## Ga4Au4Sc3 (Immm)
DFT-r2SCAN results
g(EF): 0.42 per eV per atom

## Ir4TaLa2Si3 (P-4m2)
DFT-r2SCAN results
g(EF): 0.70 per eV per atom

## AgIr3La2Sb4 (P-4m2)
DFT-r2SCAN results
g(EF): 0.43 per eV per atom

## Zn6Cr (Fm-3m)
DFT-r2SCAN results
g(EF): 0.34 per eV per atom

## GaZnLa6 (I4/mmm)
DFT-r2SCAN results
g(EF): 0.72 per eV per atom

## Mn6HoGe6 (P6/mmm)
DFT-r2SCAN results
g(EF): 0.25 per eV per atom

## Ru5Sc2Si3 (Cmc21)
DFT-r2SCAN results
g(EF): 0.63 per eV per atom

## Al3Ti12Sb (Pmmm)
DFT-r2SCAN results
g(EF): 0.95 per eV per atom